Task: estimate the r2SCAN meta-GGA result for an O vacancy with added N near the interface of amorphous Al2O3 on amorphous InGaZnO4 (1.5 Å into the amorphous InGaZnO4 from interface 1) (remark: one site in one model; a nearby site is lower; a lower state of another sort isn't counted; a lower structure may be missing; the defect moves or rebonds away from this site; not checked against measurements).
Answer: ΔE of the passivation reaction with N2 molecules as reference, EF = midgap of a-InGaZnO4 (ΔE < 0 exothermic) 1.62 eV and reaction energy of passivation by NH3 with release of 3/2 H2, Fermi level at midgap of amorphous InGaZnO4 (negative = exothermic) 2.61 eV